Computed values

## V_O defect in the interface region of a-HfO₂ on a-In₃GaZn₂O₈, 6.3 Å into the amorphous In3GaZn2O8 from interface 2, total charge +1, reaction: H in the O vacancy → the vacancy + H on a nearby anion
HISS results
remark: one path at one site in one model; may include a change elsewhere in the stack; not checked against measurements
Ea,fwd: 1.74 eV

## N dangling bond (backed by two Si and one Ga) near the interface of Si₃N₄ on the polar faces of GaN, 1.5 Å into the amorphous Si3N4 from interface 1, the Ga face, (0001), of GaN against Si3N4, total charge 0, reaction: N-H → bare N + H on a nearby anion
HSE06 results
remark: one path at one site in one model; not checked against measurements
Ea,fwd: 0.41 eV
backward barrier: 0.29 eV
total-energy change from initial to final state: 0.12 eV

## a regular O atom near the interface of amorphous SiO2 on amorphous InGaZnO4, 3.0 Å into the amorphous SiO2 from interface 2, total charge +1, reaction: O-H → H on another O, sought towards the channel's middle
r2SCAN results
remark: one path at one site in one model; not checked against measurements
Ea,fwd: 0.12 eV
backward barrier: 0.29 eV
total-energy change from initial to final state: -0.18 eV

## a Ge dangling bond (backed by two Si and one Ge) near the interface of SiO2 on relaxed Si0.75Ge0.25(001), 0.9 Å into the Si0.75Ge0.25 from interface 1, total charge 0, reaction: Ge• + H2 → Ge-H + H
r2SCAN results
remark: one path at one site in one model; the released atom ends up bonded, not free; an end point may not be fully relaxed; the same calculation in HSE06 missed its lab check
Ea,fwd: 1.27 eV
backward barrier: 0.52 eV
total-energy change from initial to final state: 0.75 eV

## near-interface V_O, a-Al₂O₃ on bixbyite In₂O₃(001), 1.9 Å into the amorphous Al2O3 from interface 1, total charge +1, reaction: H in the O vacancy → the vacancy + H on a nearby anion
r2SCAN results
remark: one path at one site in one model; not checked against measurements
Ea,fwd: 2.25 eV
backward barrier: 0.20 eV
total-energy change from initial to final state: 2.06 eV

## an O vacancy near the interface of monoclinic HfO2(001) on amorphous SiO2, 2.2 Å into the amorphous SiO2 from interface 1, total charge 0, reaction: among the atoms of Si-Si + a free H atom, a step that breaks Si-Si and Si-O and forms Si-H
RPBE results
remark: one path at one site in one model; a more direct path may be much lower; the start is hardly a minimum; not checked against measurements
Ea,fwd: 0.13 eV

## SiO₂ on a Si(001) substrate, Si dangling bond (backed by three Si, a centre of the Pb family) near the interface, 0.9 Å into the Si from interface 1, total charge +1, reaction: Si-H + H in a bond of the channel → bare Si + H2
r2SCAN results
remark: one path at one site in one model; the H2 is bound to the site; may include a change elsewhere in the stack; the same calculation in HSE06 missed its lab check
Ea,fwd: 1.13 eV
backward barrier: 0.27 eV
total-energy change from initial to final state: 0.86 eV

## an O vacancy near the interface of amorphous Al2O3 on amorphous InGaZn4O7, 2.2 Å into the amorphous InGaZn4O7 from interface 1, total charge +1, reaction: H in the O vacancy → the vacancy + H on a nearby anion
HSE06 results
remark: one path at one site in one model; not checked against measurements
Ea,fwd: 1.58 eV
backward barrier: 1.62 eV
total-energy change from initial to final state: -0.04 eV

## an O vacancy near the interface of amorphous HfO2 on amorphous InGaZnO4, 0.0 Å into the amorphous HfO2 from interface 1, total charge +2, reaction: H in the O vacancy + H on a nearby anion → the vacancy + H2
HSE06 results
remark: one path at one site in one model; may include a change elsewhere in the stack; not checked against measurements
Ea,fwd: 1.43 eV

## a Si dangling bond (backed by three O) near the interface of SiO2 on the polar faces of 4H-SiC, 4.6 Å into the amorphous SiO2 from interface 1, the Si face, (0001), of 4H-SiC against SiO2, total charge 0, reaction: Si-F + H2O → Si-OH + HF
HSE06 results
remark: one path at one site in one model; the bonds that change differ from those named; an end point may not be fully relaxed; not checked against measurements
Ea,fwd: 1.58 eV
backward barrier: 1.21 eV
total-energy change from initial to final state: 0.36 eV

## Si_2O≡Si dangling bond near the Si(001)/HfO₂ interface, 0.6 Å into the Si from interface 2, the lower (001) face of Si against HfO2, total charge 0, reaction: Si• + H2 → Si-H + H
r2SCAN+rVV10 results
remark: one path at one site in one model; the released atom ends up bonded, not free; the same calculation in HSE06 missed its lab check
Ea,fwd: 0.68 eV
backward barrier: 0.69 eV
total-energy change from initial to final state: -0.01 eV

## Ge dangling bond back-bonded to three Ge atoms near the GeO₂/Ge(001) interface, 0.9 Å into the Ge from interface 1, total charge -1, reaction: Ge-H + H in a bond of the channel → bare Ge + H2
HSE06 results
remark: one path at one site in one model; the bonds that change differ from those named; not checked against measurements
Ea,fwd: 0.55 eV
backward barrier: 1.67 eV
total-energy change from initial to final state: -1.11 eV

## V_O defect in the interface region of a-Al₂O₃ on a-InGaZnO₄, 0.2 Å into the amorphous InGaZnO4 from interface 1, total charge +1, reaction: H in the O vacancy → the vacancy + H on a nearby anion
r2SCAN results
remark: one path at one site in one model; not checked against measurements
Ea,fwd: 1.61 eV

## N dangling bond with three Ga back bonds close to the interface of Al₂O₃ on (0001) GaN, 1.0 Å into the GaN from interface 2, the N face, (000-1), of GaN against Al2O3, total charge +1, reaction: among the atoms of N-H + H on an anion, a step that breaks N-H, O-H, Al-O, Al-O and Al-O and forms N-H, O-Al and O-H
r2SCAN results
remark: one path at one site in one model; a more direct path may be much lower; more than one step, with one saddle converged; the reactants have a lower arrangement; not checked against measurements
Ea,fwd: 0.79 eV

## V_O defect in the interface region of a-HfO₂ on a-InGaZn₄O₇, 6.7 Å into the amorphous InGaZn4O7 from interface 1, total charge 0, reaction: the O vacancy + H2 → 2 H on its cations
r2SCAN results
remark: one path at one site in one model; not checked against measurements
Ea,fwd: 1.48 eV
backward barrier: 0.70 eV
total-energy change from initial to final state: 0.78 eV

## V_O defect in the interface region of a-Al₂O₃ on a-InGa₃Zn₂O₈, 5.2 Å into the amorphous Al2O3 from interface 1, total charge +1, reaction: H in the O vacancy → the vacancy + H on a nearby anion
HISS results
remark: one path at one site in one model; not checked against measurements
Ea,fwd: 2.67 eV
backward barrier: 0.13 eV
total-energy change from initial to final state: 2.54 eV